Simulation summary

Compound  Space group  Case  Functional  Result  measured
Ag4 Ba3 La1  No. 123  -  PBEsol  density of states within about 0.2 eV of the Fermi level 0.935 states/eV per atom  -
Ca1 Se3 Ti1  No. 221  -  PBEsol  density of states within about 0.2 eV of the Fermi level 0.405 states/eV per atom  -
N2 Na2 Ti1  No. 164  -  r2SCAN+SOC  density of states within about 0.2 eV of the Fermi level 0.244 states/eV per atom  -
Co1 Pd5  No. 65  at 7.5 GPa  BLYP  density of states within about 0.2 eV of the Fermi level 1.406 states/eV per atom; spin polarisation near the Fermi level -56.31 %; largest spin moment on one atom 2.108 μB  -
As1 Cu1 Nb6 P1  No. 174  +1.2% biaxial strain in the (0001) plane  PBEsol  density of states within about 0.2 eV of the Fermi level 0.901 states/eV per atom; energy relative to the unstrained cell 3.429 meV/atom; mean in-plane stress, positive in tension 2.898 GPa  -
1T-SiTe2  P-3m1  -1.5% uniaxial strain along [11-20]  BEEF-vdW  density of states within about 0.2 eV of the Fermi level 0.462 states/eV per atom; mean Fermi velocity 5.177 10⁵ m/s; energy relative to the unstrained cell 0.823 meV/atom; uniaxial stress, positive in tension -0.691 GPa  -
Co1 Fe1 Zr4  No. 97  -  MVS  density of states within about 0.2 eV of the Fermi level 0.817 states/eV per atom  -
Ga2 In1 N2 Sb1  No. 156  -  r2SCAN+rVV10  density of states within about 0.2 eV of the Fermi level 0.175 states/eV per atom  -
Al1 Co1 Hg1 Rh1  No. 216  -  HSE06  density of states within about 0.2 eV of the Fermi level 0.330 states/eV per atom; spin polarisation near the Fermi level -2.19 %; largest spin moment on one atom 1.804 μB  -
Al2 Co1 Rh2  No. 139  -  TASK  density of states within about 0.2 eV of the Fermi level 0.952 states/eV per atom; spin polarisation near the Fermi level -72.83 %; largest spin moment on one atom 2.247 μB  -
rock salt GaTe  No. 225  -0.5% uniaxial strain along [110]  HSE06  density of states within about 0.2 eV of the Fermi level 0.387 states/eV per atom; mean Fermi velocity 11.65 10⁵ m/s  -
Rh2 V1  No. 139  -  TM  density of states within about 0.2 eV of the Fermi level 1.158 states/eV per atom; mean Fermi velocity 3.959 10⁵ m/s  -
B1 ZnS  -  -  PBEsol  density of states within about 0.2 eV of the Fermi level 0.238 states/eV per atom; mean Fermi velocity 3.661 10⁵ m/s; shear modulus (Hill average) 51.67 GPa; Young's modulus (Hill average) 132.5 GPa; elastic constant C11 165.3 GPa; elastic constant C12 69.38 GPa  ZnS (cubic, F-43m): shear modulus 33 GPa (293 K, polycrystal average from single-crystal data); ZnS (phase not stated): Young's modulus 75 GPa (polycrystal, CVD)
Cr1 Ir3  No. 221  -0.75% uniaxial strain along [111]  r2SCAN+SOC  density of states within about 0.2 eV of the Fermi level 0.683 states/eV per atom; largest spin moment on one atom 2.447 μB; largest orbital moment on one atom, in size 0.078 μB  -
H6 Rh1 Sc1  No. 166  -  PBEsol  density of states within about 0.2 eV of the Fermi level 0.049 states/eV per atom; shear modulus (Hill average) 43.86 GPa; Young's modulus (Hill average) 113.9 GPa; elastic constant C11 171.3 GPa; elastic constant C12 57.11 GPa; elastic constant C13 60.43 GPa  -
Cd3 Se1 Sn1 Te3  No. 160  on the lattice of Mg3SnSeTe3  HSE06  density of states within about 0.2 eV of the Fermi level 0.119 states/eV per atom  -
Pd3Sb4  C2/m  at 7.5 GPa  LDA  density of states within about 0.2 eV of the Fermi level 0.410 states/eV per atom  -
As1 C1 Mo3  No. 63  +1% biaxial strain in the (001) plane  PBEsol  density of states within about 0.2 eV of the Fermi level 0.742 states/eV per atom; energy relative to the unstrained cell 3.152 meV/atom; mean in-plane stress, positive in tension 3.606 GPa  -
C2 Pd1 U2  No. 139  -  r2SCAN  density of states within about 0.2 eV of the Fermi level 0.974 states/eV per atom; spin polarisation near the Fermi level 60.49 %; largest spin moment on one atom 1.370 μB  -
Ge3 Ir2  No. 15  -  r2SCAN  density of states within about 0.2 eV of the Fermi level 0.194 states/eV per atom  -
VRuCoPd  Pmmm  -  PBEsol  density of states within about 0.2 eV of the Fermi level 0.855 states/eV per atom; mean Fermi velocity 3.261 10⁵ m/s; shear modulus (Hill average) 151.1 GPa; Young's modulus (Hill average) 381.6 GPa; Poisson's ratio (Hill average) 0.263; longitudinal speed of sound in a polycrystal 6.688 km/s  -
Cu3 In1 S6  No. 65  -  PBEsol  density of states within about 0.2 eV of the Fermi level 0.688 states/eV per atom  -
Hf1 Si1  No. 65  -  LDA  density of states within about 0.2 eV of the Fermi level 0.474 states/eV per atom; mean Fermi velocity 4.935 10⁵ m/s  -
Mo3 Nb2 Ta1  No. 10  -0.5% biaxial strain in the (001) plane  r2SCAN  density of states within about 0.2 eV of the Fermi level 0.649 states/eV per atom; energy relative to the unstrained cell 0.734 meV/atom; mean in-plane stress, positive in tension -1.120 GPa  -